Relaxed structures from a DFT study of interstitial H in amorphous Ga-Sn oxide (Ga:Sn = 1:1)

They can include metastable forms and reference structures, such as a clean host or a free molecule. Learned potentials proposed many of the starting structures, and made any amorphous part.

A periodic cell (Ga28HO98Sn28, charge -1), relaxed in r2SCAN:
155
Lattice="12.3868 0 0 0 12.3868 0 0 0 12.3868" pbc="T T T"
O 4.229 0.934 0.07
Ga 4.434 2.83 0.123
O 4.399 9.224 0.077
Ga 12.375 1.246 0.174
Ga 1.363 11.145 0.219
Ga 1.613 7.915 0.332
O 5.701 7 0.501
O 9.319 11.67 0.452
O 8.055 8.9 0.618
O 6.256 10.995 0.648
Ga 7.558 12.282 0.564
Sn 1.378 4.61 0.669
O 10.052 6.908 0.686
O 0.152 3.074 0.843
O 8.626 3.307 0.773
O 1.483 0.537 0.905
O 5.99 3.847 0.865
O 0.556 6.458 0.982
O 1.424 9.63 1.213
O 10.837 1.289 1.321
Sn 10.571 3.312 1.312
Sn 6.089 8.966 1.276
O 3.469 11.267 1.449
Ga 5.875 5.576 1.602
Ga 3.173 0.76 1.669
Ga 9.555 8.679 1.712
O 2.844 7.666 1.867
O 3.825 2.546 1.961
O 11.447 8.775 1.988
Sn 11.455 6.729 2.297
Ga 3.014 9.584 2.298
O 8.01 0.392 2.361
Ga 7.779 3.393 2.405
Sn 10.02 12.154 2.409
O 1.865 4.584 2.615
O 11.021 4.783 2.648
O 7.388 5.199 2.648
O 4.842 9.433 2.837
O 9.278 10.252 2.826
O 4.533 5.326 2.941
O 6.744 7.796 2.881
O 11.98 11.588 2.935
O 9.453 2.846 3.12
O 9.662 7.346 3.143
O 6.41 2.406 3.204
O 2.54 0.378 3.349
Sn 2.572 6.377 3.35
Ga 12.32 9.715 3.38
Sn 4.677 3.412 3.588
Ga 0.718 0.476 3.733
O 0.187 2.244 3.651
O 0.514 6.959 3.754
O 1.762 9.683 3.771
Sn 8.067 6.623 4.016
Sn 7.008 0.581 4.071
Ga 5.324 8.072 4.145
Ga 10.403 3.892 4.363
O 3.527 7.747 4.496
O 9.791 12.287 4.489
Sn 1.391 3.496 4.566
O 3.274 2.6 4.746
O 5.184 0.223 4.783
O 11.164 9.377 4.826
O 8.817 4.86 4.928
Sn 9.255 10.184 4.88
Ga 3.292 0.597 5.026
O 7.379 11.219 5.028
O 2.244 5.244 5.062
O 6.469 6.651 5.203
O 11.914 4.607 5.306
O 7.886 1.804 5.36
O 5.755 3.847 5.41
O 8.465 8.365 5.351
Ga 2.613 9.25 5.399
O 1.315 0.42 5.49
O 5.686 9.144 5.594
Ga 7.591 3.647 5.676
O 3.455 10.946 5.675
O 10.545 2.561 5.821
Ga 5.442 10.94 5.77
Ga 9.52 1.054 5.917
Sn 0.555 6.472 5.853
O 0.788 10.235 6.179
O 1.113 2.987 6.577
O 4.443 6.309 6.702
Sn 6.953 7.946 6.718
O 10.172 10.794 6.703
Ga 4.903 4.642 6.887
O 11.068 7.412 6.947
O 3.315 0.818 7.008
Ga 11.739 3.449 6.987
O 2.503 8.511 7.034
Sn 11.654 9.342 7.018
Sn 1.766 11.668 7.068
O 8.242 3.411 7.362
O 8.832 0.467 7.615
O 5.638 11.188 7.62
O 8.111 6.518 7.729
O 7.729 9.583 7.778
O 3.764 3.573 7.869
Sn 2.225 2.279 8.102
Sn 3.614 7.329 8.143
O 12.082 4.928 8.211
H 0.593 5.375 8.247
O 5.572 8.187 8.171
O 0.829 0.645 8.331
Ga 7.781 1.824 8.308
O 5.985 1.467 8.41
O 6.036 4.378 8.392
Sn 9.163 10.898 8.446
Sn 4.448 0.03 8.646
O 11.156 2.573 8.573
Sn 9.916 7.12 8.563
O 2.868 11.068 8.586
O 1.992 6.191 8.652
O 10.3 9.176 8.702
Sn 7.89 4.746 8.94
O 0.363 9.688 8.892
Ga 5.007 2.91 9.156
Sn 6.192 9.838 9.157
Ga 11.684 0.94 9.318
O 9.81 5.171 9.298
O 3.565 1.572 9.534
O 1.536 3.457 9.535
O 10.466 11.976 9.682
O 8.137 2.811 9.817
O 3.561 8.667 9.755
Ga 2.074 9.81 9.842
O 4.41 6.075 9.86
Sn 11.9 3.855 10.076
O 11.251 7.02 10.15
O 8.02 10.621 10.12
O 5.235 11.342 10.194
Sn 2.544 5.228 10.291
O 8.695 7.449 10.275
Ga 11.739 8.792 10.3
O 6.353 8.677 10.794
O 11.962 1.896 10.876
O 5.378 3.221 10.903
O 7.782 5.087 11.046
Ga 8.334 9.015 11.15
O 0.696 5.092 11.181
Sn 4.585 7.585 11.224
O 0.973 8.839 11.188
O 2.557 11.075 11.203
Sn 9.7 6.022 11.335
O 10.304 9.479 11.384
Ga 10.452 11.288 11.453
Sn 7.288 3.172 11.634
O 10.62 4.257 11.73
O 2.784 6.74 11.783
O 7.077 1.239 11.933
O 3.014 4.015 12.033
O 12.112 11.78 11.958
Sn 4.428 11.301 12.054

A periodic cell (Ga28HO98Sn28, charge -1), relaxed in HSE06:
155
Lattice="12.3868 0 0 0 12.3868 0 0 0 12.3868" pbc="T T T"
O 4.232 0.92 0.066
Ga 4.444 2.823 0.123
O 4.418 9.226 0.059
Ga 12.373 1.242 0.19
Ga 1.371 11.145 0.221
Ga 1.608 7.907 0.327
O 5.691 7.007 0.498
O 9.323 11.688 0.464
O 8.049 8.908 0.625
O 6.251 10.994 0.643
Ga 7.556 12.281 0.581
Sn 1.382 4.602 0.673
O 10.062 6.897 0.666
O 0.14 3.083 0.837
O 8.637 3.345 0.769
O 1.487 0.537 0.906
O 6.002 3.855 0.856
O 0.556 6.444 0.974
O 1.422 9.624 1.203
O 10.835 1.298 1.339
Sn 10.569 3.319 1.31
Sn 6.082 8.963 1.27
O 3.455 11.255 1.433
Ga 5.867 5.579 1.595
Ga 3.179 0.751 1.663
Ga 9.546 8.675 1.723
O 2.825 7.658 1.869
O 3.86 2.525 1.96
O 11.436 8.763 2.005
Sn 11.449 6.722 2.276
Ga 2.997 9.573 2.297
O 8.006 0.375 2.381
Ga 7.78 3.416 2.398
Sn 10.019 12.158 2.42
O 1.881 4.581 2.602
O 11.018 4.785 2.634
O 7.374 5.213 2.65
O 4.829 9.421 2.813
O 9.297 10.258 2.836
O 4.53 5.31 2.932
O 6.733 7.803 2.875
O 11.975 11.596 2.948
O 9.451 2.867 3.113
O 9.644 7.326 3.121
O 6.423 2.422 3.215
O 2.554 0.374 3.345
Sn 2.556 6.372 3.343
Ga 12.302 9.718 3.393
Sn 4.684 3.413 3.58
Ga 0.734 0.475 3.731
O 0.221 2.244 3.661
O 0.503 6.931 3.731
O 1.746 9.669 3.776
Sn 8.052 6.633 4.009
Sn 7.009 0.588 4.08
Ga 5.317 8.081 4.136
Ga 10.396 3.901 4.368
O 3.523 7.741 4.479
O 9.796 12.292 4.495
Sn 1.401 3.493 4.581
O 3.281 2.604 4.727
O 5.189 0.217 4.777
O 11.156 9.393 4.839
O 8.803 4.866 4.916
Sn 9.255 10.195 4.886
Ga 3.297 0.599 5.024
O 2.228 5.244 5.044
O 7.39 11.236 5.03
O 6.47 6.678 5.201
O 11.913 4.59 5.308
O 8.453 8.386 5.335
O 7.886 1.807 5.359
O 5.755 3.859 5.406
Ga 2.613 9.243 5.397
O 1.334 0.41 5.483
O 5.693 9.16 5.572
Ga 7.587 3.649 5.669
O 3.451 10.94 5.675
O 10.537 2.567 5.833
Sn 0.542 6.471 5.837
Ga 5.44 10.946 5.774
Ga 9.516 1.059 5.92
O 0.775 10.238 6.214
O 1.122 2.98 6.583
O 4.441 6.296 6.723
Sn 6.95 7.969 6.708
O 10.16 10.786 6.714
Ga 4.91 4.633 6.898
O 3.317 0.811 7.009
Ga 11.747 3.444 6.995
O 11.038 7.441 6.974
O 2.505 8.495 7.022
Sn 11.642 9.348 7.039
Sn 1.774 11.669 7.061
O 8.218 3.416 7.359
O 8.834 0.472 7.621
O 5.624 11.186 7.622
O 8.082 6.554 7.74
O 7.723 9.6 7.776
O 3.786 3.538 7.859
Sn 2.236 2.274 8.104
Sn 3.609 7.327 8.139
O 5.557 8.217 8.143
O 12.097 4.903 8.239
O 0.838 0.646 8.319
Ga 7.776 1.827 8.307
H 0.593 5.37 8.267
O 5.988 1.447 8.423
O 6.036 4.372 8.405
Sn 9.16 10.904 8.453
Sn 4.439 0.017 8.646
O 11.185 2.568 8.589
Sn 9.881 7.148 8.569
O 2.854 11.071 8.585
O 2.013 6.179 8.665
O 10.282 9.194 8.717
Sn 7.885 4.752 8.935
O 0.348 9.672 8.901
Sn 6.195 9.838 9.15
Ga 5.017 2.89 9.159
Ga 11.702 0.931 9.323
O 9.783 5.205 9.263
O 3.569 1.556 9.523
O 1.573 3.456 9.54
O 3.545 8.651 9.748
O 10.467 11.982 9.689
O 8.123 2.817 9.811
Ga 2.065 9.799 9.841
O 4.414 6.081 9.873
Sn 11.95 3.828 10.085
O 11.23 7.026 10.142
O 8.015 10.617 10.112
O 5.222 11.324 10.187
Sn 2.559 5.242 10.308
O 8.697 7.452 10.294
Ga 11.73 8.787 10.309
O 6.351 8.669 10.768
O 12.004 1.883 10.878
O 5.386 3.201 10.906
O 7.802 5.08 11.035
O 0.72 5.075 11.187
Sn 4.588 7.593 11.214
O 0.965 8.83 11.188
Ga 8.332 9.018 11.154
O 2.558 11.06 11.203
Sn 9.716 6.014 11.314
O 10.299 9.491 11.385
Ga 10.453 11.294 11.463
Sn 7.296 3.182 11.631
O 10.636 4.251 11.69
O 2.795 6.753 11.78
O 7.107 1.265 11.975
O 3.022 4.024 12.046
O 12.11 11.781 11.979
Sn 4.425 11.293 12.05
